compound & space group & theory & result \\
\hline
Ca$_{3}$ZrPd$_{4}$ & P4/mmm & r2SCAN & ε$_{2}$ at 3 eV excluding the intraband (Drude) term 5.0; ε$_{2}$ at 5 eV excluding the intraband (Drude) term 6.7 \\
BaAg$_{5}$Sn$_{2}$ & Immm & r2SCAN & ε$_{2}$ at 3 eV excluding the intraband (Drude) term 7.2; ε$_{2}$ at 5 eV excluding the intraband (Drude) term 6.0 \\
Li$_{8}$AuIn$_{2}$ & R$\bar{3}$m & r2SCAN & ε$_{2}$ at 0.5 eV excluding the intraband (Drude) term 83; ε$_{2}$ at 0.75 eV excluding the intraband (Drude) term 44; ε$_{2}$ at 1 eV excluding the intraband (Drude) term 34; ε$_{2}$ at 1.25 eV excluding the intraband (Drude) term 26; ε$_{2}$ at 1.5 eV excluding the intraband (Drude) term 19; ε$_{2}$ at 2 eV excluding the intraband (Drude) term 5.9 \\
PdAu$_{2}$In$_{2}$ & R$\bar{3}$m & r2SCAN & ε$_{2}$ at 3 eV excluding the intraband (Drude) term 11; ε$_{2}$ at 5 eV excluding the intraband (Drude) term 5.5 \\
NiIr4In5 & P4/mmm & r2SCAN & ε$_{2}$ at 3 eV excluding the intraband (Drude) term 11; ε$_{2}$ at 5 eV excluding the intraband (Drude) term 8.9 \\
Sc$_{6}$CSb$_{2}$ & Fm$\bar{3}$m & r2SCAN & ε$_{2}$ at 0.5 eV excluding the intraband (Drude) term 76; ε$_{2}$ at 0.75 eV excluding the intraband (Drude) term 39; ε$_{2}$ at 1 eV excluding the intraband (Drude) term 25; ε$_{2}$ at 1.25 eV excluding the intraband (Drude) term 17; ε$_{2}$ at 1.5 eV excluding the intraband (Drude) term 13; ε$_{2}$ at 2 eV excluding the intraband (Drude) term 8.8 \\
VNi$_{6}$Zn & P4/mmm & r2SCAN & ε$_{2}$ at 3 eV excluding the intraband (Drude) term 14; ε$_{2}$ at 5 eV excluding the intraband (Drude) term 5.8 \\
La$_{2}$Ru$_{2}$Si & C2/c & r2SCAN & ε$_{2}$ at 3 eV excluding the intraband (Drude) term 17; ε$_{2}$ at 5 eV excluding the intraband (Drude) term 8.6 \\
TiPt$_{12}$In$_{3}$ & P4/mmm & r2SCAN & ε$_{2}$ at 0.5 eV excluding the intraband (Drude) term 43; ε$_{2}$ at 0.75 eV excluding the intraband (Drude) term 37; ε$_{2}$ at 1 eV excluding the intraband (Drude) term 31; ε$_{2}$ at 1.25 eV excluding the intraband (Drude) term 39; ε$_{2}$ at 1.5 eV excluding the intraband (Drude) term 40; ε$_{2}$ at 2 eV excluding the intraband (Drude) term 44 \\
Nb$_{2}$CrFe & P4/mmm & r2SCAN & ε$_{2}$ at 3 eV excluding the intraband (Drude) term 25; ε$_{2}$ at 5 eV excluding the intraband (Drude) term 15 \\
SrRhC$_{2}$ & Amm2 & r2SCAN & ε$_{2}$ at 3 eV excluding the intraband (Drude) term 10; ε$_{2}$ at 5 eV excluding the intraband (Drude) term 5.5 \\
NbV$_{2}$Ga & P4/mmm & r2SCAN & ε$_{2}$ at 3 eV excluding the intraband (Drude) term 21; ε$_{2}$ at 5 eV excluding the intraband (Drude) term 14 \\
Y$_{2}$Pd$_{6}$Si & R$\bar{3}$m & r2SCAN & ε$_{2}$ at 3 eV excluding the intraband (Drude) term 13; ε$_{2}$ at 5 eV excluding the intraband (Drude) term 6.7 \\
TiIr4Ga3 & Pmma & r2SCAN & ε$_{2}$ at 3 eV excluding the intraband (Drude) term 18; ε$_{2}$ at 5 eV excluding the intraband (Drude) term 11 \\
Sr$_{2}$PtGe & P2$_{1}$/m & r2SCAN & ε$_{2}$ at 0.5 eV excluding the intraband (Drude) term 22; ε$_{2}$ at 0.75 eV excluding the intraband (Drude) term 12; ε$_{2}$ at 1 eV excluding the intraband (Drude) term 13; ε$_{2}$ at 1.25 eV excluding the intraband (Drude) term 28; ε$_{2}$ at 1.5 eV excluding the intraband (Drude) term 16; ε$_{2}$ at 2 eV excluding the intraband (Drude) term 11 \\
Ag$_{3}$In$_{3}$Ga$_{8}$ & Immm & r2SCAN & ε$_{2}$ at 0.5 eV excluding the intraband (Drude) term 172; ε$_{2}$ at 0.75 eV excluding the intraband (Drude) term 122; ε$_{2}$ at 1 eV excluding the intraband (Drude) term 81; ε$_{2}$ at 1.25 eV excluding the intraband (Drude) term 62; ε$_{2}$ at 1.5 eV excluding the intraband (Drude) term 51; ε$_{2}$ at 2 eV excluding the intraband (Drude) term 28 \\